## α-cristobalite SiO2(101) surface with 4.9 single silanol groups per nm², C atom (in a molecule with no bond to the surface; bonded to H and 2 C; one of 4 alike) of intact adsorbed benzotriazole, adsorbed at a surface density of 0.61 × 10¹⁴ per cm²
PBEsol ΔSCF on r2SCAN+rVV10 geometries results
remark: not checked against measurements
core-level C 1s binding-energy shift (relative to C bonded to H and 2 C in gaseous benzotriazole, 1.38 and 1.41 Å from its heavy neighbours): -0.07 eV

## Ru(0001) slab with an ordered (2×2) overlayer of O adatoms in threefold hcp positions (¼ monolayer), C atom (bonded to 3 H, and to 3 Ru of the surface) of intact adsorbed CH3, adsorbed at a surface density of 0.99 × 10¹⁴ per cm²
PBEsol ΔSCF on r2SCAN+rVV10 geometries results
remark: not checked against measurements
C 1s BE shift from C with 4 bonded H neighbors in CH4 vapor (WF of the adsorbate-free surface added): -1.52 eV